Computed values

At the r2SCAN level, the (1 1 1) face of VF2 (space group Pbcn) shows a surface energy of 0.88 J/m2.
At the r2SCAN+rVV10 level, the (1 0 0) face of Tl5SrTiVS8 (space group P21) (remark: perhaps lowered by a distortion) shows a surface energy of 0.31 J/m2.
At the r2SCAN level, the (110) surface of Fe8Co3Pt (space group I4/mmm) shows a surface energy of 2.67 J/m2.
According to r2SCAN, the (0 1 1) face of Pb4Sn2TaAsO13 (space group C2) has a surface energy of 0.93 J/m2.
According to r2SCAN, the (1 1 0) face of Th3N4 (space group I-43d) has a surface energy of 1.45 J/m2.
At the r2SCAN level, the (10-11) face of K4MgBi2 (space group R-3m) shows a surface energy of 0.17 J/m2.
According to r2SCAN, the (010) surface of KAs8O12(AsF6) (space group Pmmm) (remark: may be polar) has a surface energy of 0.79 J/m2.
According to r2SCAN, the (103) surface of RuPtAl2 (space group P4/mmm) has a surface energy of 2.18 J/m2.
According to r2SCAN, the (1 0 2) face of Ta2Nb4PtAl (space group Pmmm) has a surface energy of 2.57 J/m2.
At the r2SCAN+rVV10 level, the (0001) surface of YRh3Bi2 (space group P6/mmm) shows a surface energy of 0.60 J/m2.
At the r2SCAN level, the (1 -1 0) face of SrLaNb2O3N3 (space group P1) (remark: may be polar) shows a surface energy of 1.43 J/m2.
According to r2SCAN+rVV10, the (201) surface of PbSn2GeTe4 (space group Cm) has a surface energy of 0.37 J/m2.
According to r2SCAN, the (10-10) face of hexagonal diamond Si (space group P63/mmc) has a surface energy of 1.36 J/m2. When Si (Fd-3m) is measured, the surface energy is 1.23 J/m² ({111} implied).
At the r2SCAN level, the (01-11) face of MgAl3 (space group P3m1) shows a surface energy of 0.82 J/m2.
According to r2SCAN+rVV10, the (1 0 0) face of CsTaI6 (space group C2/c) has a surface energy of 0.20 J/m2.
According to r2SCAN, the (1 1 0) face of NaAl4W3Re4O27 (space group Pmc21) has a surface energy of 1.11 J/m2.